Computed values

At the r²SCAN level, K6CuSi2O8 [P-1] shows a shear modulus μ of 21.0 GPa, an E of 54.1 GPa, a Poisson's ratio σ of 0.28, a D_calc of 2.78 g/cm^3, a bulk modulus of 40.2 GPa and a universal anisotropy index A^U of 0.95.
According to r²SCAN, Sc2IrPtGa4 [Amm2] has a shortest Ir–Ga distance of 2.53 Å, a shortest Pt–Ga distance of 2.55 Å, a shortest Sc–Ir distance of 2.80 Å and a shortest Sc–Pt distance of 2.80 Å.
At the r²SCAN+rVV10 level, Tl3PuSb2Te6 [C2/m] shows a Vzz at the Sb nucleus of -3.01 ×10²¹ V/m², a quadrupole asymmetry parameter for antimony of 0.25, an absolute value of eQV_zz/h at the antimony nucleus of 39.5 MHz and a highest zero-field quadrupole resonance frequency of the Sb nuclei of 11.7 MHz.
At the r²SCAN level, NiPtCu3 [Pnma] shows a density of states at the Fermi level with spin-orbit coupling of 0.62 per eV per atom and a cohesive energy including spin-orbit coupling of 4.34 eV per atom.